Computed values

Task: estimate the r2SCAN meta-GGA result for Pd at the coincidence-site-lattice interface Ru(0001)/β-Si<sub>3</sub>N<sub>4</sub>(0001) (substituting for Ru 1.2 Å from the interface plane, one solute atom per 1.58 nm², matched at 25:3 surface cells, rotated by 30°, Si3N4 strained by 2.6% and 2.6%) (remark: not checked against measurements; an idealized interface, with no sites tried inside the Si3N4).
Answer: E<sub>seg</sub> relative to a substitutional site in bulk Ru (negative if bound) -0.78 eV

Q: What does r2SCAN meta-GGA give for Ge at the Ru(0001)/TiN(111) coincidence interface with Ti-terminated TiN (substituting on the most open Ru site, one solute atom per 1.01 nm², matched at 16:13 surface cells, rotated by 13.9°, TiN strained by 0.3% and 0.3%) (remark: not checked against measurements; an idealized interface, with no sites tried inside the TiN)?
A: The E<sub>seg</sub> relative to a substitutional site in bulk Ru (negative if bound) is -0.58 eV.